First-principles data

r²SCAN gives the (110) surface of HfPdCuGa (F-43m) (4.4 Å film) a mean density of states in a window of roughly ±0.2 eV centred on EF of 0.592 states/eV per atom.

HSE06 gives the (001) surface of MnB (Cmcm) (4.4 Å film) a calculated bandgap energy of 0.00 eV. In the lab, bulk MnB (Pnma) shows a band gap of 0 eV (a metal, no gap).

HSE06 predicts that a Si atom occupying a P lattice site (Si_{P}) (site 1 of 4) in ordered AlP0.625Sb0.375 (Amm2) (site fraction 1/20) (remark: doubtful: the k-mesh, or the interpolation on it, may be too coarse) has a calculated largest energy gap near the Fermi level of 1.163 eV.

r²SCAN predicts that HgSb2SeSCl2 (Cm) (remark: doubtful: the cell and its end members may not have kept one structure) has an excess enthalpy over a mechanical mixture of C2/m HgSb2Se2Cl2 and C2/m HgSb2S2Cl2 of 1.783 meV/atom.